Computed values

With r²SCAN, we obtain for an O atom (bonded to 2 In and 1 Ga; 2.97 Å from the defect) at an O vacancy with one H 2.4 Å away (charge -1; as H on metal; the missing O was bonded to 1 In and 2 Ga; the metals nearest to the vacant site are Ga at 1.3 Å, In at 1.9 Å, Ga at 2.2 Å, Ga at 3.6 Å and In at 3.6 Å) in a-In-Ga-O (cation ratio In:Ga = 1:1) (remark: not checked against measurements; a learned potential made the glass; metals trap two of the electrons, and in HSE06 such forms are almost never as stable as charge +1; without the cell's charged background, about 0.2 eV higher per unit of positive charge; with the core hole its sign may differ) an initial-state O 1s core-level shift (CLS) from the mean O binding energy in the defect-free film of -0.44 eV and a ΔE_B(O 1s, initial state) with respect to the same site in the defect-free cell of 0.04 eV.